When a neutral O vacancy (3-fold site) in BaCaTi2O6 [Amm2] (30-atom cell) is calculated with SCAN (remark: doubtful: the moment doesn't fit the electron count, so bands are partly filled on this k-mesh), the net spin moment of the cell is 1.655 μB and the largest spin moment on one atom is 0.329 μB.

When a Bi-on-Te substitution in rock-salt lead monotelluride (1 out of 16) is calculated with r2SCANh, the net spin moment of the cell is 1 μB and the largest spin moment on one atom is 0.336 μB.

We ran LDA on a Zn-on-Al substitution (4-fold site) in Al4GeO8 [C2/m, no. 12] (12.5% Zn substitution) and found that its net spin moment of the cell is 0.929 μB and its largest spin moment on one atom is 0.173 μB.

When a neutral Al-on-As antisite (site 6 of 6) in In2Ga3AlAs6 [P1] (24-atom cell) is calculated with PBEsol, the net spin moment of the cell is 0.081 μB and the largest spin moment on one atom is 0.008 μB.

We ran PBE+D3(BJ) on Ga substituting for Zn (site 3 of 5) in Zn5S4Se [Cm] (1 in 15) (remark: doubtful: the moment doesn't fit the electron count, so bands are partly filled on this k-mesh) and found that its net spin moment of the cell is 0.875 μB and its largest spin moment on one atom is 0.319 μB.

We ran PBEsol on a neutral Ga vacancy in a sheet of GaSe (36-atom cell) (remark: doubtful) and found that its net spin moment of the cell is 0.489 μB and its largest spin moment on one atom is 0.013 μB.

When a neutral N vacancy (site 4 of 4) in Sn3N4 [P31c] (28-atom cell) is calculated with HSE06 (remark: doubtful), the net spin moment of the cell is 0.000 μB and the largest spin moment on one atom is 0.000 μB.

We ran TASK on an In-on-Si substitution (site 4 of 10) in GeSi5 [P3m1, no. 156] (10% In substitution) (remark: doubtful) and found that its net spin moment of the cell is 0.061 μB and its largest spin moment on one atom is 0.018 μB.

When Ga substituting for Si (site 5 of 5) in SnGeSi14 [P-42m] (1 in 28) is calculated with PBE (remark: doubtful), the net spin moment of the cell is 0.250 μB and the largest spin moment on one atom is 0.025 μB.

When a neutral Ge-site vacancy in GeSiO4 [Cmmm, no. 65] (24-atom supercell) is calculated with PBE (remark: doubtful: the moment doesn't fit the electron count, so bands are partly filled on this k-mesh), the net spin moment of the cell is 3.53 μB and the largest spin moment on one atom is 0.514 μB.

When a neutral N-site vacancy (next to 3 Al and 1 In) in In2AlN3 [P3m1, no. 156] (24-atom supercell) is calculated with PBEsol (remark: doubtful), the net spin moment of the cell is 0.189 μB and the largest spin moment on one atom is 0.008 μB.

When a neutral Rb-site vacancy in RbKH2 [R-3m, no. 166] (28-atom supercell) is calculated with PBE, the net spin moment of the cell is 1 μB and the largest spin moment on one atom is 0.029 μB.